Simulation summary

Compound & System & Functional & Remark & Initial-state ΔBE(Ga 1s) vs. the Ga mean in the defect-free film [eV] & Ga 1s binding energy shift in the initial-state approximation, relative to the same atom without the defect [eV] \\
\hline
amorphous InGaZnO4 (cooled at 270 K/ps) & Ga atom (bonded to 4 O; 3.48 Å from the defect) at interstitial H (charge -1; as H on metal; nearest metals Ga at 1.5 Å, Zn at 2.5 Å, In at 2.6 Å, Zn at 2.9 Å and In at 3.3 Å) & r²SCAN & not checked against measurements; a learned potential made the glass; usually not the lowest form at this charge; without the cell's charged background, about 0.2 eV higher per unit of positive charge; with the core hole its sign may differ & -0.34 & 0.10 \\